DFT results

At the revPBE+D3(BJ) level, MgH4ZnO4 (space group P2/m) (-1.2% biaxial strain in the (100) plane) shows a theoretical direct gap E_g,dir of 3.492 eV.
At the DFT-r2SCAN level, Mg2O3Zn (space group No. 164) ((0001) plane strained biaxially by +1.2%) shows a theoretical direct gap E_g,dir of 3.882 eV.